Simulation summary

| Compound | Symmetry | Method | net magnetic moment μ [Bohr magnetons per atom] |
|---|---|---|---|
| VBi intermetallic | Pmma | r²SCAN+rVV10 | 0.04 |
| FeSr2SbO6 | P21/c | r²SCAN+U | 0.00 |
| Y5Sc4In4 intermetallic | I4/m | r2SCAN | 0.00 |
| manganese zirconium sulfide (MnZr3S6) | Cmc21 | r2SCAN | 0.33 |
| barium strontium copper oxide (BaSrCuO3) | C2/m | r²SCAN+U | 0.00 |
| Ba4AgBi intermetallic | C2/c | r2SCAN | 0.17 |
| SnMnCu2Se3S | Cm | r2SCAN | 0.00 |
| Zr2FeIr intermetallic | P4/mmm | r2SCAN | 0.00 |
| potassium thallium uranium chloride (KTl2UCl8) | P2/m | r²SCAN+rVV10 | 0.08 |
| sodium calcium cobalt fluoride (NaCaCoF6) | C2 | r²SCAN+U | 0.15 |
| C10H30N4NiO6 | P-1 | r²SCAN+rVV10 | 0.04 |
| silver scandium fluoride (Ag7ScF12) | R-3 | r2SCAN | 0.10 |
| zinc manganese chloride (Zn2MnCl6) | C2/c | r²SCAN+U+rVV10 | 0.00 |
| rubidium technetium fluoride (Rb2TcF6) | P-3m1 | r2SCAN | 0.00 |
| strontium hafnium niobium oxide (Sr2HfNbO6) | C2/m | r2SCAN | 0.00 |
| yttrium zinc germanide (Y2ZnGe) | P21/m | r2SCAN | 0.16 |
| lithium manganese indium chloride (LiMnIn2Cl5) | Cmc21 | r²SCAN+U+rVV10 | 0.00 |
| thallium barium vanadium fluoride (TlBaVF6) | P3m1 | r²SCAN+U | 0.22 |
| zirconium chromium arsenide (ZrCrAs2) | P-3m1 | r2SCAN | 0.00 |
| mercury manganese technetium oxide (HgMnTc2O8) | P-3m1 | r²SCAN+U+rVV10 | 0.00 |
| cobalt gallium germanide (CoGaGe) | P4/nmm | r2SCAN | 0.00 |
| CaZrCu2 | P4/mmm | r2SCAN | 0.00 |
| uranium rhodium antimonide (U3Rh3Sb4) | I-43d | r2SCAN | 0.00 |
| chromium selenide (Cr3Se8) | R-3 | r2SCAN | 0.73 |